Computed values

Formula; Symmetry; Functional; Remark; Pugh ratio (K/G); Longitudinal sound velocity [km s⁻¹]; v_t [km s⁻¹]; Mean acoustic wave velocity [km s⁻¹]; Debye temperature [K]; Minimum lattice contribution to the thermal conductivity [W/m-K]
SrLa3Rh4O12; Pm; DFT-r2SCAN; metallic, and in good metals electrons carry most of the heat; 3.19; 6.00; 2.82; 3.17; 408; 1.2